DFT results

- NaInO2 (space group R-3m): r2SCAN with independent particles and HSE06's gap Abbe number 32.8, spread of the onset of absorption between polarisations 0.05 eV, electronic permittivity by independent particles 3.40, limiting solar efficiency of a film 500 nm thick 0.0 %, absorption coefficient at 589 nm 0.00 per μm
- orthorhombic LaGaOS2 (space group Pbcm): r2SCAN with independent particles and HSE06's gap Abbe number 16.4, spread of the onset of absorption between polarisations 0.48 eV, electronic permittivity by independent particles 5.90, limiting solar efficiency of a film 500 nm thick 2.2 %, absorption coefficient at 589 nm 0.00 per μm
- Li2BeSiS4 (space group I-4): r2SCAN+rVV10 with independent particles and HSE06's gap Abbe number 26.8, spread of the onset of absorption between polarisations 0.22 eV, electronic permittivity by independent particles 4.51, limiting solar efficiency of a film 500 nm thick 0.0 %, absorption coefficient at 589 nm 0.00 per μm
- orthorhombic ZrSnO4 (space group Cmmm): r2SCAN with independent particles and HSE06's gap Abbe number 38.2, spread of the onset of absorption between polarisations 1.03 eV, electronic permittivity by independent particles 3.97, limiting solar efficiency of a film 500 nm thick 0.0 %, absorption coefficient at 589 nm 0.00 per μm